CsCuTeS7 (P21) by PBEsol -> magnetic moment 0.0 μB/atom
Mo2HoSbO9 (C2/c, monoclinic) by r2SCAN -> enthalpy of formation -2.4 eV per atom
AlTe (C2/m, monoclinic) by DD-RSH-CAM with spin-orbit coupling -> offset of the lowest direct gap above the band gap calculated with DD-RSH-CAM 0.11 eV
VCo2Ge (Fm-3m, cubic), (110) surface, slab: large by r2SCAN -> DFT-r2SCAN adsorption energy of atomic nitrogen -2.07 eV, DFT-r2SCAN adsorption energy of atomic oxygen -1.74 eV, nitrogen adsorption energy minus oxygen adsorption energy with the r2SCAN meta-GGA functional -0.33 eV
GaCo3Ta2 (P6_3/mmc, hexagonal), (11-21) surface by r2SCAN -> γ_surf 2.7 J/m^2
PdRuW (R-3m, rhombohedral) by PBEsol -> modulus of rigidity (G) 121 GPa, elastic modulus 317 GPa
W2B (I4/mcm, tetragonal), (103) surface by r2SCAN -> γ_surf 3.5 J/m^2
Zr2HfLi6N6 (P-31m, trigonal) by r2SCAN -> magnetic moment 0.0 μB/atom
YPt2B (P6222), (11-21) surface by r2SCAN -> γ_surf 1.8 J/m^2
rhombohedral B13C2 by r2SCAN -> mass density 2.46 g/cm^3, energy relative to competing phases -7 meV/atom, cohesive energy per atom 6.47 eV per atom, N(E_F) 0.22 per eV per atom [observed: B6.5C (alloy, R-3m): density 2.44 g/cm³ (X-ray)]
Y2Ca6O9 (P-31m, trigonal) by r2SCAN -> mass density 3.78 g/cm^3, energy relative to competing phases 62 meV/atom, cohesive energy per atom 6.07 eV per atom
Co4Te2O9 (P-3, trigonal) by r²SCAN+U+rVV10 -> bulk elastic modulus 75 GPa